an O vacancy near the interface of orthorhombic Hf0.5Zr0.5O2(100) on amorphous Al2O3 (0.7 Å deep in a-Al2O3, measured from interface 1) was studied in r2SCAN (remark: one site in one model; a lower structure may be missing; the same calculation in HSE06 missed its lab check), where its thermodynamic transition level (+2/+1) with respect to the valence band maximum of orthorhombic Hf0.5Zr0.5O2 equals 3.60 eV.
Within r2SCAN, a V_O–H pair near the orthorhombic Hf0.5Zr0.5O2(100)/amorphous SiO2 heterointerface (offset 1.8 Å from interface no. 2 toward the interior of the orthorhombic Hf0.5Zr0.5O2) (remark: one site in one model; the same calculation in HSE06 missed its lab check) is found to have a thermodynamic transition level (+1/-1) with respect to the valence band maximum of orthorhombic Hf0.5Zr0.5O2 of 4.04 eV.